Within DFT (PBEsol), cooperite (platinum monosulfide) ((100) biaxial strain, ε = -1.5%) is found to have an energy relative to the unstrained cell of 8.662 meV/atom and a mean in-plane stress, positive in tension of -4.897 GPa.
gamma-TaNO (biaxially strained by -2.4% in the (001) plane, cell otherwise fixed) was studied in DFT (PBEsol), where its energy relative to the unstrained cell equals 28.50 meV/atom and its mean in-plane stress, positive in tension equals -14.69 GPa.
Within DFT (PBEsol), Li3BrICl (space group Cc, No. 9) ((100) biaxial strain, ε = +0.75%) is found to have an energy relative to the unstrained cell of 0.309 meV/atom and a mean in-plane stress, positive in tension of 0.261 GPa.
Ag2HgBr2I2 (space group P1, No. 1) ((010) biaxial strain, ε = -0.75%) was studied in GFN1-xTB (tight binding), where its energy relative to the unstrained cell equals 0.233 meV/atom and its mean in-plane stress, positive in tension equals -0.141 GPa.
Within rev-vdW-DF2, Te2Se (space group R3m) (-2.4% biaxial strain in the (0001) plane) is found to have an energy relative to the unstrained cell of 8.268 meV/atom and a mean in-plane stress, positive in tension of -1.850 GPa.
Within PET-OMat-S+D3(BJ) (machine-learned potential), In2S3 (space group C2/m) (+1% biaxial strain in the (001) plane) is found to have an energy relative to the unstrained cell of 1.430 meV/atom and a mean in-plane stress, positive in tension of 0.982 GPa.
hexagonal chromium disilicide ((0001) biaxial strain, ε = -0.5%) was studied in SCAN, where its energy relative to the unstrained cell equals 0.449 meV/atom and its mean in-plane stress, positive in tension equals -2.293 GPa.
NbTi5C6 (space group P-3m1) (+3% uniaxial strain along [0001], other dimensions held) was studied in PET-MAD-S 1.6 (machine-learned potential), where its energy relative to the unstrained cell equals 12.93 meV/atom and its uniaxial stress, positive in tension equals 13.26 GPa.
Within DFT (r2SCAN), InTaSe4 (space group P2/c, No. 13) (+2% uniaxial deformation along [100]) is found to have an energy relative to the unstrained cell of 1.651 meV/atom, a uniaxial stress, positive in tension of 1.091 GPa and a density of states within about 0.4 eV of the Fermi level of 0.127 states/eV per atom.
Within rev-vdW-DF2, cubic mercuric telluride (space group F-43m, No. 216) (+2% uniaxial deformation along [111]) is found to have an energy relative to the unstrained cell of 1.947 meV/atom and a uniaxial stress, positive in tension of 0.862 GPa.
ordered In0.5Al0.5N (space group P3m1, No. 156) (biaxially strained by +1% in the (11-20) plane, cell otherwise fixed) was studied in DFT (r2SCAN), where its energy relative to the unstrained cell equals 3.102 meV/atom and its mean in-plane stress, positive in tension equals 3.976 GPa.
tetragonal strontium dicarbide (space group I4/mmm, No. 139) ((110) biaxial strain, ε = +2.4%) was studied in vdW-DF-cx, where its energy relative to the unstrained cell equals 9.789 meV/atom and its mean in-plane stress, positive in tension equals 3.272 GPa.
Within SCAN, ScGaAl2N4 (space group P3m1) (-1.5% uniaxial strain along [0001], other dimensions held) is found to have an energy relative to the unstrained cell of 2.659 meV/atom and a uniaxial stress, positive in tension of -4.651 GPa.
Within DFT (PBEsol), Mg2SnSiN4 (space group I-42m, No. 121) (-3% uniaxial deformation along [100]) is found to have an energy relative to the unstrained cell of 3.199 meV/atom and a uniaxial stress, positive in tension of -2.651 GPa.
Within PET-MAD-S 1.6+D3(BJ) (machine-learned potential), InSiS3 (space group P-31m) (+0.5% biaxial strain in the (0001) plane) is found to have an energy relative to the unstrained cell of 0.520 meV/atom and a mean in-plane stress, positive in tension of 0.762 GPa.
ReRh2 (space group Cmcm) (+2% biaxial strain in the (010) plane, other dimensions held) was studied in SevenNet-0 (machine-learned potential), where its energy relative to the unstrained cell equals 18.09 meV/atom and its mean in-plane stress, positive in tension equals 9.304 GPa.
ordered Sn0.25Si0.25Ge0.5 (space group P-4m2, No. 115) ((001) biaxial strain, ε = -1.5%) was studied in DFT (PBEsol), where its energy relative to the unstrained cell equals 4.124 meV/atom and its mean in-plane stress, positive in tension equals -1.770 GPa.
Ni7Al (space group I4/mmm, No. 139) ((100) biaxial strain, ε = +1.5%) was studied in EAM (force field), where its energy relative to the unstrained cell equals 2.253 meV/atom and its mean in-plane stress, positive in tension equals 1.964 GPa.
K2Li4BiSb (space group Pmm2, No. 25) (-2.25% uniaxial deformation along [001]) was studied in MACE-MPA-0 (machine-learned potential), where its energy relative to the unstrained cell equals 0.629 meV/atom and its uniaxial stress, positive in tension equals -0.316 GPa.
Cu2AlBSe4 (space group I-4, No. 82) (-1.5% uniaxial deformation along [001]) was studied in PET-MAD-S 1.6 (machine-learned potential), where its energy relative to the unstrained cell equals 0.841 meV/atom and its uniaxial stress, positive in tension equals -0.920 GPa.
Within SCAN+rVV10, CsClF6 (space group R-3m, No. 166) (-1% uniaxial deformation along [11-20]) is found to have an energy relative to the unstrained cell of 0.162 meV/atom and a uniaxial stress, positive in tension of -0.156 GPa.
chalcopyrite Ga0.5Al0.5N ((001) biaxial strain, ε = -0.75%) was studied in DFT (PBEsol), where its energy relative to the unstrained cell equals 1.172 meV/atom and its mean in-plane stress, positive in tension equals -2.044 GPa.
Rb2AuCl (space group Cmcm, No. 63) (-2.4% uniaxial deformation along [010]) was studied in DFT (r2SCAN), where its energy relative to the unstrained cell equals 1.835 meV/atom and its uniaxial stress, positive in tension equals -0.691 GPa.
Within PET-OMat-S (machine-learned potential), TiGeO4 (space group I-4m2, No. 119) ((001) biaxial strain, ε = -1%) is found to have an energy relative to the unstrained cell of 1.862 meV/atom and a mean in-plane stress, positive in tension of -2.592 GPa.